{"compound": "HfZr2TiO8", "space_group": "No. 6", "method": "DFT-PBEsol", "V/N [Å³/atom]": 19.7}
{"compound": "NbWMoSi6", "space_group": "No. 44", "system": "at 2 GPa", "method": "MACE-MPA-0 (machine-learned potential)", "V/N [Å³/atom]": 13.8}
{"compound": "Ge2SSe", "space_group": "Pmn21", "system": "-1.5% biaxial strain in the (010) plane", "method": "rev-vdW-DF2", "V/N [Å³/atom]": 21.7}
{"compound": "SnSi3", "space_group": "No. 164", "method": "DFT-PBEsol", "V/N [Å³/atom]": 23.3}